Calculations on PdIn [No. 12] with DFT (r2SCAN) yield an average net Bader charge per Pd atom of -0.59 e and an average net Bader charge per In atom of 0.59 e.

Calculations on ordered ZrSe0.5S1.5 [No. 12] with r2SCAN+rVV10 yield an average net Bader charge per Zr atom of 2.15 e, an average net Bader charge per Se atom of -0.99 e and an average net Bader charge per S atom of -1.11 e.

With DFT (r2SCAN), we obtain for Li5La5Si4N12 [P-4b2] an average net Bader charge per Li atom of 0.87 e, an average net Bader charge per La atom of 1.90 e, an average net Bader charge per Si atom of 3.13 e and an average net Bader charge per N atom of -2.20 e.

Calculations on La4C5Cl2 [No. 12] with DFT (r2SCAN) yield an average net Bader charge per La atom of 1.74 e, an average net Bader charge per C atom of -1.06 e and an average net Bader charge per Cl atom of -0.83 e.

Calculations on Ca14MgAl [No. 38] with DFT (r2SCAN) yield an average net Bader charge per Ca atom of 0.41 e, an average net Bader charge per Mg atom of -2.70 e and an average net Bader charge per Al atom of -3.03 e.

Calculations on ordered ScGa4.5Al0.5 [No. 123] with DFT (r2SCAN) yield an average net Bader charge per Sc atom of 1.42 e, an average net Bader charge per Ga atom of -0.40 e and an average net Bader charge per Al atom of 0.74 e.

With DFT (r2SCAN), we obtain for strontium metaniobate [No. 55] an average net Bader charge per Sr atom of 1.70 e, an average net Bader charge per Nb atom of 2.86 e and an average net Bader charge per O atom of -1.24 e.

With DFT (r2SCAN), we obtain for Ti2Ta6V [No. 12] an average net Bader charge per Ti atom of 1.01 e, an average net Bader charge per Ta atom of -0.39 e and an average net Bader charge per V atom of 0.32 e.

Calculations on Rb2CuInCl6 [No. 225] with r2SCAN+rVV10 yield an average net Bader charge per Rb atom of 0.88 e, an average net Bader charge per Cu atom of 0.78 e, an average net Bader charge per In atom of 1.67 e and an average net Bader charge per Cl atom of -0.70 e.

With DFT (r2SCAN), we obtain for Hf4N3S [No. 194] an average net Bader charge per Hf atom of 1.89 e, an average net Bader charge per N atom of -2.02 e and an average net Bader charge per S atom of -1.51 e.

Calculations on V2RhIrGe2 [No. 6] with DFT (r2SCAN) yield an average net Bader charge per V atom of 1.27 e, an average net Bader charge per Rh atom of -1.18 e, an average net Bader charge per Ir atom of -1.49 e and an average net Bader charge per Ge atom of 0.07 e.

With r2SCAN+U, we obtain for NiV2O6 [P-1] an average net Bader charge per Ni atom of 1.44 e, an average net Bader charge per V atom of 2.33 e and an average net Bader charge per O atom of -1.02 e.

With DFT (r2SCAN), we obtain for MgScCrS4 [Imma] an average net Bader charge per Mg atom of 1.68 e, an average net Bader charge per Sc atom of 1.89 e, an average net Bader charge per Cr atom of 1.45 e and an average net Bader charge per S atom of -1.26 e.

With DFT (r2SCAN), we obtain for Ba2NiAsN [No. 123] an average net Bader charge per Ba atom of 1.31 e, an average net Bader charge per Ni atom of 0.19 e, an average net Bader charge per As atom of -1.42 e and an average net Bader charge per N atom of -1.39 e.

Calculations on Gd5Bi3 [P63/mcm] with r2SCAN+rVV10 yield an average net Bader charge per Gd atom of 1.08 e and an average net Bader charge per Bi atom of -1.80 e.

Calculations on Fe8Co2Ga [No. 12] with DFT (r2SCAN) yield an average net Bader charge per Fe atom of 0.06 e, an average net Bader charge per Co atom of -0.18 e and an average net Bader charge per Ga atom of -0.14 e.

With r2SCAN+rVV10, we obtain for La4PdSe2S [P2/m] an average net Bader charge per La atom of 1.55 e, an average net Bader charge per Pd atom of -1.73 e, an average net Bader charge per Se atom of -1.46 e and an average net Bader charge per S atom of -1.55 e.

Calculations on La2Pd6P [No. 166] with DFT (r2SCAN) yield an average net Bader charge per La atom of 1.59 e, an average net Bader charge per Pd atom of -0.47 e and an average net Bader charge per P atom of -0.34 e.

With DFT (r2SCAN), we obtain for GdAgTl [No. 187] an average net Bader charge per Gd atom of 1.42 e, an average net Bader charge per Ag atom of -0.63 e and an average net Bader charge per Tl atom of -0.79 e.

With r2SCAN+rVV10, we obtain for KCaRhCl6 [No. 163] an average net Bader charge per K atom of 0.87 e, an average net Bader charge per Ca atom of 1.60 e, an average net Bader charge per Rh atom of 1.04 e and an average net Bader charge per Cl atom of -0.59 e.

Calculations on magnesium chloride diammoniate [No. 74] with r2SCAN+rVV10 yield an average net Bader charge per Mg atom of 1.74 e, an average net Bader charge per N atom of -1.26 e, an average net Bader charge per H atom of 0.41 e and an average net Bader charge per Cl atom of -0.85 e.

Calculations on weberite-type Ho3TaO7 with DFT (r2SCAN) yield an average net Bader charge per Ho atom of 2.22 e, an average net Bader charge per Ta atom of 3.04 e and an average net Bader charge per O atom of -1.38 e.

Calculations on WPd12Al3 [P4/mmm] with DFT (r2SCAN) yield an average net Bader charge per W atom of 1.18 e, an average net Bader charge per Pd atom of -0.52 e and an average net Bader charge per Al atom of 1.70 e.

Calculations on Hg2AsF3 [No. 2] with r2SCAN+rVV10 yield an average net Bader charge per Hg atom of 0.05 e, an average net Bader charge per As atom of 2.01 e and an average net Bader charge per F atom of -0.70 e.